Simulation summary

[PBEsol+D3(BJ)] trigonal GaAlP2 (P3m1, #156), Si_P (next to 3 Al and 1 Ga), substitution level 1/18: substitutional energy = 2.40 eV
[LDA] rhombohedral InSe, As_Se (site 1 of 2), substitution level 1/14 (remark: doubtful: it includes the strain energy of another functional's geometry): substitutional energy = 1.44 eV
[r²SCAN+rVV10] monoclinic Ga5Al2PAs6 (Cm, #8), Sn_Al (site 2 of 2), substitution level 1/6 (remark: doubtful: it includes the strain energy of another functional's geometry): substitutional energy = 2.16 eV
[PBE] monoclinic InGaO3, Sn_Ga, substitution level 1/6: substitutional energy = 1.83 eV
[r²SCAN+D4] WZ AlAs, Te_As, substitution level 1/24 (remark: doubtful: it includes the strain energy of another functional's geometry): substitutional energy = 1.64 eV
[LDA] trigonal NbMoS3Se (P3m1, #156), Br_S (site 2 of 3), substitution level 1/12 (remark: doubtful: it includes the strain energy of another functional's geometry): substitutional energy = 0.35 eV
[PBE] monoclinic Cu2GeSe3 (Cm, #8), Sb_Ge, substitution level 1/5: substitutional energy = 0.62 eV
[r2SCAN] Cu3AsSe4 (I-42m), Sn substituting for As, 1 in 4 (remark: doubtful: it includes the strain energy of another functional's geometry): substitutional energy = -1.21 eV
[PET-MAD-S 1.6 (machine-learned potential)] trigonal PtSTe (P3m1, #156), Cl_Te, substitution level 1/9 (remark: doubtful: it relaxed to a cell whose proportions differ from the given one's by over 8%): substitutional energy = 0.33 eV
[MACE-MPA-0+D3(BJ) (machine-learned potential)] rhombohedral MgZn2O3 (R3, #146), Cu_Zn (site 2 of 2), substitution level 1/8: substitutional energy = 2.42 eV
[MACE-MPA-0 (machine-learned potential)] trigonal Cd2ZnS3 (P3m1, #156), Al_Zn (site 1 of 2), substitution level 1/6: substitutional energy = -0.25 eV
[BLYP] rhombohedral Zn2HfSnO6 (R3, #146), Al_Zn (site 1 of 2), substitution level 1/8 (remark: doubtful: it includes the strain energy of another functional's geometry): substitutional energy = -2.41 eV
[PBEsol] WMoSe4, Sb_Se (next to 2 Mo and 1 W) in a sheet, substitution level 1/24: substitutional energy = 2.11 eV
[PBE] trigonal ScInAlN3 (P3m1, #156), C_N (site 5 of 6), substitution level 1/24: substitutional energy = 3.77 eV
[PBE] Sc3In2N5 (C2/m), Pb substituting for Sc (site 1 of 2), 1 in 9: substitutional energy = 6.76 eV
[PET-MAD-S 1.6 (machine-learned potential)] Hf2TaNbN4 (P3m1), Sb substituting for Ta, 1 in 4: substitutional energy = 5.96 eV